ordered ZnS0.25Se0.5Te0.25 (space group R3m, #160) / Stillinger-Weber (force field) / lowest ω_opt(Γ) (< 0 if imaginary): 55.60 cm-1
FeCoPBr (space group Pmm2, #25), atomically thin sheet, 4-layer stack / rev-vdW-DF2 / mean NN distance: 2.208 angstrom / distance between the outermost atomic planes: 18.25 angstrom / avg. interlayer spacing: 5.194 angstrom
Zr4C2N (space group Cmmm, #65) / WC (remark: doubtful: it includes the strain energy of another functional's geometry) / formation energy referenced to the Cmmm phases of Zr4N3 and Zr4C3: -12.17 meV atom⁻¹
La2O3-type U2N3, (10-11) slab, film 8.3 angstroms in thickness / DFT (LDA) / magnetic moment per atom: 0.55 μ_B/atom